Calculated properties

Task: estimate the HSE result for Hg substituting for Al in Nb4AlC2P (P-6m2) (1 in 4).
Answer: DOS near EF (about ±0.4 eV) 0.315 states/eV per atom

Task: estimate the rSCAN result for Ti3SnC (Pm-3m).
Answer: DOS near EF (about ±0.4 eV) 1.123 states/eV per atom

Q: What does r²SCAN give for the B_i⁰ defect in YAlSi (P31m) (supercell of 27 atoms)?
A: The DOS near EF (about ±0.4 eV) is 0.357 states/eV per atom.

Q: What does rVV10 give for the Nb_V⁰ defect in VNbO4 (P-6m2) (supercell of 24 atoms)?
A: The DOS near EF (about ±0.4 eV) is 0.435 states/eV per atom, the spin polarization near EF is -30.55 %, the total magnetization of the cell is 5.17 Bohr magnetons and the maximum local spin moment is 0.625 Bohr magnetons.

Task: estimate the HSE03 result for the Sr_i⁰ defect in SrPt2Zn4 (P4_2/mnm) (supercell of 28 atoms).
Answer: DOS near EF (about ±0.4 eV) 0.253 states/eV per atom

Q: What does SG4 give for MgNiP (P4/nmm)?
A: The DOS near EF (about ±0.4 eV) is 0.525 states/eV per atom.

Q: What does HSEsol give for the V_Ni⁰ defect (site 1 of 4) in Sc3Ni8In (P3m1) (supercell of 36 atoms)?
A: The DOS near EF (about ±0.4 eV) is 0.464 states/eV per atom.

Q: What does GGA-PBEsol give for the Pd_Si defect in CoNiSi (Pnma) (1 of 8 replaced)?
A: The DOS near EF (about ±0.4 eV) is 0.910 states/eV per atom, the spin polarization near EF is -24.53 %, the total magnetization of the cell is 5.074 Bohr magnetons and the maximum local spin moment is 0.762 Bohr magnetons.

Q: What does SOGGA give for the H_i⁰ defect in V6WMo (Amm2) (supercell of 32 atoms)?
A: The DOS near EF (about ±0.4 eV) is 1.196 states/eV per atom.

Task: estimate the HSE result for the N_C defect in TiV2C2 (Immm) (7.14% N-doped).
Answer: DOS near EF (about ±0.4 eV) 0.282 states/eV per atom

Task: estimate the GGA-PBEsol result for BaAuP (P6_3/mmc).
Answer: DOS near EF (about ±0.4 eV) 0.193 states/eV per atom

Q: What does GGA-PBEsol give for a neutral Si vacancy (next to 1 C) in SnSi3C (C2/m) (30-atom cell)?
A: The DOS near EF (about ±0.4 eV) is 0.295 states/eV per atom.

Q: What does GGA-PBEsol give for Ga substituting for Zn in BaIrNiZn (R3m) (1 in 8)?
A: The DOS near EF (about ±0.4 eV) is 0.678 states/eV per atom.

Task: estimate the MGGAC result for the V_Pd⁰ defect (site 5 of 5) in MgSc3Pd12 (P4/mmm) (supercell of 32 atoms).
Answer: DOS near EF (about ±0.4 eV) 0.624 states/eV per atom

Q: What does OFR2 give for Ni23AsSi8 (P4/mmm)?
A: The DOS near EF (about ±0.4 eV) is 0.592 states/eV per atom.

Task: estimate the GGA-PBEsol result for the Co_Ni⁰ defect in Co5Ni2Al5 (C2) (supercell of 36 atoms).
Answer: DOS near EF (about ±0.4 eV) 0.942 states/eV per atom, spin polarization near EF -38.22 %, total magnetization of the cell 16.81 Bohr magnetons and maximum local spin moment 1.371 Bohr magnetons

Task: estimate the r2SCAN+rVV10 result for the Ni_Co defect (next to 6 Co) in TiTa3Co7Cu (P3m1) (1 of 21 replaced) (remark: doubtful).
Answer: DOS near EF (about ±0.4 eV) 1.024 states/eV per atom, spin polarization near EF -6.07 %, total magnetization of the cell 30.66 Bohr magnetons and maximum local spin moment 1.640 Bohr magnetons

Task: estimate the WC result for Y3Au2Ag3 (P31m).
Answer: DOS near EF (about ±0.4 eV) 0.639 states/eV per atom

Task: estimate the GGA-PBEsol result for the Ru_Ir defect in BaIrRhCu (R3m) (1 of 8 replaced).
Answer: DOS near EF (about ±0.4 eV) 0.867 states/eV per atom, spin polarization near EF -5.26 % and maximum local spin moment 0.863 Bohr magnetons

Q: What does r²SCAN give for Ir3PtAl4 (Pmmm)?
A: The DOS near EF (about ±0.4 eV) is 0.230 states/eV per atom.

Q: What does WC give for In substituting for Ag (site 4 of 5) in Ag5Al3 (R3m) (1 in 20)?
A: The DOS near EF (about ±0.4 eV) is 0.284 states/eV per atom.

Task: estimate the r²SCAN result for the V_Ca⁰ defect in CaIn6Sn (P4/mmm) (supercell of 32 atoms) (remark: doubtful).
Answer: DOS near EF (about ±0.4 eV) 0.415 states/eV per atom

Task: estimate the GGA-PBEsol result for the V_Sc⁰ defect in YScInAl (F-43m) (supercell of 32 atoms).
Answer: DOS near EF (about ±0.4 eV) 0.565 states/eV per atom

Q: What does HISS give for the Ga_As defect (site 2 of 3) in La2RuNi3As4 (C222) (1 of 12 replaced)?
A: The DOS near EF (about ±0.4 eV) is 0.368 states/eV per atom.